- aqueous [Ru(C5H7O2)(OH)(H2O)3], octahedral, singlet, ligand bound by 2 carbonyl O; ligand, in any protonation state: acetylacetonate: B3LYP-D4/C-PCM with no outer waters bond length between ruthenium and the ligand's carbonyl O 2.022 Å, Ru–OH bond length 2.066 Å, length of the shortest Ru–OH₂ bond 2.190 Å, longest Ru–O(aqua) distance 2.218 Å